Calculated properties

V_O near the interface of orthorhombic Hf0.5Zr0.5O2 with its (100) face on amorphous SiO2, d = 3.0 Å from interface 1, in the o-Hf0.5Zr0.5O2 region / r2SCAN meta-GGA (remark: one site in one model; shallow levels aren't counted; a nearby site is lower; a lower state of another sort isn't counted) / stable charge state (EF at VBM of orthorhombic Hf0.5Zr0.5O2) 2 e / favored charge state at EF = EC of orthorhombic Hf0.5Zr0.5O2 -2 e
V_O near the interface of orthorhombic Hf0.5Zr0.5O2 with its (100) face on amorphous Al2O3, distance to interface 1 = 1.3 Å, in a-Al2O3, Al coordination number 3 / HSE06 hybrid DFT (remark: one site in one model; shallow levels aren't counted; includes a wider rearrangement of the stack; a lower structure may be missing) / stable charge state (EF at VBM of orthorhombic Hf0.5Zr0.5O2) 2 e / favored charge state at EF = EC of orthorhombic Hf0.5Zr0.5O2 0.00 e